Computed values

We ran r2SCAN on ordered BeTe$_{0.6}$Se$_{0.4}$ (I-4m2) and found that its lattice contribution to the thermal conductivity at room temperature, maximized over direction (Boltzmann equation, r2SCAN functional) is 41.85 W m-1 K-1. When zincblende BeSe (F-43m) (temperature: 300) is calculated with HSE06, the lattice thermal cond. κ$_{latt}$ ∥ c (T = 300 K, HSE06, Boltzmann eq.) is 109.42 W m-1 K-1. We ran r²SCAN+rVV10 on In$_4$Te$_2$S (P2/m) and found that its formation enthalpy is -0.42 eV atom⁻¹. When ScGe (Pnma) (spin-orbit: if heavy) is calculated with r2SCAN, the intrinsic (phonon-limited) resistivity along the easy transport direction at room temperature is 10.37 uOhm cm, the resistivity anisotropy ρ$_{max}$/ρ$_{min}$ is 5.91, the phonon contribution to the resistivity at 77 K from Ziman's formula with the r2SCAN functional and any spin-orbit coupling (SOC) correction is 2.55 uOhm cm, the temperature coefficient of the phonon-limited resistivity at room temperature (r2SCAN, with any spin-orbit correction) is 0.378 % per K, the Drude relaxation time at room temperature (r2SCAN, with any spin-orbit correction) is 16.3 fs and the plasma frequency ω$_p$ (r²SCAN, with any spin-orbit correction) is 3.74 eV. When PtSiS (Pbca) is calculated with HSE06, the computed E$_{gap}$ is 1.74 eV. We ran HSE06 on VGaO$_4$ (Cmcm) and found that its computed E$_{gap}$ is 4.76 eV. We ran r²SCAN+U on Ir$_2$CrO$_6$ (P4$_2$/mnm) and found that its site magnetic moment (max.) is 2.26 Bohr magnetons, its saturation magnetization is 0.00 T, its abs((N_↑ − N_↓)/(N_↑ + N_↓)) at E$_F$ is 0.00 % and its FM stabilisation energy against the most favourable competing order is -42 meV per magnetic atom. When ordered Mg$_{0.25}$Zn$_{0.75}$Au (R3) is calculated with r2SCAN, the V/N is 16.3 A^3/atom. When Mo$_{19}$S$_{32}$ (R3m) is calculated with r²SCAN+rVV10, the formation enthalpy is -0.76 eV atom⁻¹. When CaB2O4 (P21) is calculated with r2SCAN, the bulk elastic modulus is 173 GPa. We ran HSE06 on Mo$_2$WGaLiO$_8$ (Cm) and found that its magnetization M is 0.00 μ_B/atom. We ran r2SCAN on TlSbO$_2$ (I-4) and found that its bulk elastic modulus is 18 GPa.